LAK ΔSCF on r2SCAN geometries run on amorphous 1:1:4 indium-gallium-zinc oxide, Zn atom (with a share of the trapped electrons; neighbours O at 1.96, 2.05 and 2.18 Å; nearest metal Zn at 2.57 Å; 1.5 Å from the defect) at an O vacancy (charge 0; the missing O was bonded to 1 In and 3 Zn; nearest metals Zn at 1.5 Å, Zn at 1.7 Å, In at 1.9 Å, Zn at 2.5 Å and Zn at 3.6 Å) (remark: not checked against measurements; a learned potential made the glass) finished: zinc 2p core-level binding energy minus its mean value in the film without defects = 0.09 eV
ωB97M-V//r2SCAN+rVV10 run on 1,2,4-triazole adsorbed on Si(100)-(2×1), with one Cl on each dimer atom, molecular adsorption, coverage 0.85 nm⁻² (remark: not checked against measurements) finished: adsorption energy, defined as E(adsorbate/surface) − E(surface) − E(free adsorbate) = -0.29 eV
HSE06 + one-dimensional multiphonon theory run on Ga1 N1, strontium on the gallium site, total magnetic moment 1 μB for q = 0 and 0 μB for q = -1 (remark: the carrier changes its orbital on the way; from an extrapolated curve; near or past the s-wave limit, so it only shows fast capture; such values missed their lab check badly, and real capture can be far faster) finished: hole-capture cross section of the -1 charge state at room temperature, direct multiphonon process = 8.8e-14 cm², hole-capture cross section of the -1 charge state at 150 K, direct multiphonon process = 1.6e-13 cm², hole-capture cross section of the -1 charge state at 450 K, direct multiphonon process = 6.1e-14 cm², direct multiphonon hole capture coefficient at room temperature for the defect in charge state -1 = 8.9e-07 cm³/s, activation energy of the hole capture cross section near 300 K for charge state -1 = -0.02 eV
DFT-PBEsol run on polar orthorhombic (Pca21) ZrO2, stress-free (remark: not checked against measurements) finished: mean optical dielectric constant = 5.52
ωB97M-V//ωB97X-D3(BJ) run on the gas-phase dissociative electron attachment e⁻ + In(CH2tBu)Cl2 → In(CH2tBu)Cl + Cl⁻ (remark: not checked against measurements) finished: thermodynamic threshold energy at 0 K = 0.41 eV
r2SCAN-D4//ωB97X-D3(BJ) run on gas-phase dissociative ionization e⁻ + Ru(C6H6)(cod) → Ru(C6H6)⁺ + cod + 2 e⁻, cod: 1,5-cyclooctadiene (remark: not checked against measurements) finished: thermodynamic threshold energy at 0 K = 10.16 eV
rev-vdW-DF2 run on Mo_2 cluster on α-cristobalite SiO2(101) (4.9 NH2/nm²), most stable configuration found, no reaction with the surface (remark: the same calculation in r2SCAN+rVV10 missed its lab check; may include a change of the surface itself; the surface is metastable, as it has a lower form) finished: per-atom dissociation energy of the supported cluster into isolated adatoms = 2.35 eV, single-atom removal energy, referenced to an isolated adatom on the surface = 4.69 eV, ΔE per atom relative to bulk metal = 3.91 eV, Eb/n relative to isolated gas-phase atoms (positive = bound) = 2.85 eV
r2SCAN+rVV10 run on pristine Rh(111), Cl atom (in ClMoO2; bonded to Mo) of the adsorbed product of the step MoO2Cl2 → MoO2Cl* + Cl*, coverage 1.01 × 10¹⁴ cm⁻² (remark: the product may have lower forms) finished: bonded Cl–Mo distance = 2.26 Å, vertical distance above the highest heavy atom of the adsorbate-free surface = 3.7 Å
scalar-relativistic PBE0 run on isolated neutral P–Ag diatomic system, lowest state found, referenced to the free atoms (remark: not checked against measurements) finished: E_int at R = 1.2 Å = 40.72 eV, E_int at R = 1.3 Å = 25.73 eV, E_int at R = 1.4 Å = 16.10 eV, E_int at R = 1.5 Å = 9.775 eV, E_int at R = 1.6 Å = 5.575 eV, E_int at R = 1.8 Å = 0.955 eV
DFT-r2SCAN run on Ni1 Si1 [Pnma], gold on the nickel site, Δμi ≤ 0 and vacancy E_f ≥ 0 as the only bounds on the rich limits, no limits from other compounds (remark: not checked against measurements) finished: E_sol(Au), Ni-rich, μ_Au = E_bulk(Au) = 1.85 eV, E_sol(Au), Si-rich, μ_Au = E_bulk(Au) = 0.91 eV
r2SCAN+rVV10 run on amorphous Al2O3 with 7.2 OH per nm², H2O adsorbed on a full inhibitor layer of ethanol (bound by EtOH + OH* → C2H5O* + H2O; 5.4 per nm²), 1.11 nm² cell (remark: one patch of a glass that a learned potential made; the reference surface relaxed to a lower form; the slab has a lower form) finished: nearest-neighbor distance from the molecule's O to surface H = 1.83 Å, nearest-neighbor distance from the molecule's H to surface O = 1.96 Å, q_Bader of the adsorbed molecule = -0.03 e
r2SCAN+rVV10 run on bare Ru(0001), reaction F* + SiF3* → SiF4 (ligand's removal by a reducing agent's fragment; following SiF4 → SiF3* + F*; the grafted Si is bonded to three Ru of the surface), 1.01 nm² cell (remark: not checked against measurements) finished: reaction energy to the separated products = 0.46 eV, ΔEr to the adsorbed product state, prior to desorption = 0.19 eV, energy needed to release the adsorbed product into the gas phase = 0.27 eV
LAK ΔSCF on r2SCAN geometries run on amorphous InGaZnO4 with a low mass density of 4.75 g cm⁻³, In atom (neighbours O at 2.16, 2.19, 2.19 and 2.29 Å; H at 1.72 Å; nearest metal Ga at 2.93 Å; 1.72 Å from the defect) at an O vacancy holding one H (charge -1; as H on metal; the missing O was bonded to 3 In; nearest metals In at 1.6 Å, In at 1.9 Å, In at 2.1 Å, Zn at 3.0 Å and Zn at 3.3 Å) (remark: not checked against measurements; a learned potential made the glass; it may ionize in a larger cell; metals trap two of the electrons, and in HSE06 such forms are almost never as stable as charge +1; without the cell's charged background, about 0.2 eV higher per unit of positive charge) finished: indium 3d core-level binding energy minus its mean value in the film without defects = -0.40 eV
DFT-HSE06 run on Hf1 O2 [Pca21], silver interstitial migration, path: the lowest for long-range travel along one line, charge +1 (remark: a rival form or path lies close; not checked against measurements) finished: pressure derivative of the migration barrier, dE_m/dP = 3.2 Å^3, strain derivative of the migration barrier for biaxial strain in the (001) plane (tensile positive) = -118 meV/%, strain derivative of the migration barrier for uniaxial stress along [100] (tensile strain positive) = -99 meV/%
transition-state theory on r2SCAN+rVV10 run on bare W(110) surface, reaction Hf(NMe2)4 → Hf(NMe2)3* + NMe2* (Hf(NMe2)4 = tetrakis(dimethylamido)hafnium) at a full inhibitor layer of butanal (bound by butanal → C4H7O* + ½ H2; 4.0 per nm²), less one molecule per cell,, 10 Pa gas pressure, 1.48 nm² cell (remark: not checked against measurements; the product can fall back, so it assumes a further step that takes 1 s; with estimated vibrations) finished: log10(net TOF / s⁻¹) at 150 °C, without competing reactions = -4.4, log10(net TOF / s⁻¹) at 250 °C, without competing reactions = -7.4, log10(net TOF / s⁻¹) at 350 °C, without competing reactions = -9.3
rev-vdW-DF2 run on CH3 adlayer on Si-terminated NbSi2(10-12), 1.53 nm² surface supercell (remark: not checked against measurements) finished: integral adsorption energy per adsorbate at 0.7 nm⁻² (negative if bound) = -2.55 eV, integral adsorption energy per adsorbate at 2.6 nm⁻² (negative if bound) = -2.52 eV, integral adsorption energy per adsorbate at 3.9 nm⁻² (negative if bound) = -2.49 eV, integral adsorption energy per adsorbate at 5.2 nm⁻² (negative if bound) = -2.48 eV
B2GP-PLYP-D3(BJ)//ωB97X-D3(BJ) run on the gas-phase dissociative electron attachment e⁻ + SnCl4(NHMe2) → SnCl3(NHMe2) + Cl⁻ (remark: not checked against measurements) finished: thermodynamic threshold energy at 0 K = -0.20 eV
rev-vdW-DF2 run on SiI2 adsorbed on Si-terminated C49-TiSi2(021) (axes a < c < b) (remark: an adsorbate has partly split; some starts fell apart, so it may be short-lived) finished: ΔE_ZPE upon adsorption = 0.03 eV, sum of net atomic Bader charges over the adsorbate = -0.41 e, ΔΦ (after minus before adsorption) at one adsorbate per 1.36 nm² = -0.24 eV, upper end of the adsorbate's harmonic vibrational spectrum = 401 1/cm
r2SCAN+rVV10 run on TiO2 in the rutile structure with Te occupying 4 of the Ti sites in 8 formula units, single SQS, zero stress, space group P1, ideal rutile axes with a ≤ b (remark: not checked against measurements; functionals give different forms of the rutile cell; the cell is polar, so this may be a frozen ferroelectric's response; undoped rutile TiO2 comes out much too soft; includes local shifts around the defects) finished: polarization estimated from nominal ionic charges = 30.1 μC cm⁻²
RPBE run on hcp Ti, zinc-vacancy complex, in the lowest-lying minimum on its diffusion path (remark: a rival form or path lies close; the same calculation in PBEsol missed its lab check) finished: relaxation volume ΔV_rel = -9.6 Å^3
r2SCAN-D4//ωB97X-D3(BJ) run on gaseous Ta(NH2)4, name: tetraamidotantalum (remark: not checked against measurements) finished: VIE = 5.51 eV, adiabatic IP = 4.82 eV
r2SCAN+rVV10 run on zinc blende Al0.75Sc0.25N with P on 8.33% of the anion sites, fully relaxed Al36Sc12P4N44 supercell, one special quasi-random structure (remark: not checked against measurements) finished: ΔE vs. wurtzite (B4) = 110.2 meV per formula unit
PBE0-D3(BJ)//ωB97X-D3(BJ) run on gas-phase dissociative electron attachment e⁻ + Ga(OMe)3 → Ga(OMe)2⁻ + OCH3 (remark: not checked against measurements) finished: thermodynamic threshold energy at 0 K = 1.34 eV
DFT-r2SCAN run on Ti-substituted Pca2₁ HfO2, 6.25% of cation sites, εxx = εyy = -3% referred to the polar phase's (111) plane, this phase's own lowest-energy orientation, one SQS realization, Hf30Ti2O64 (remark: not checked against measurements) finished: computed energy band gap (counting any defect levels) = 3.44 eV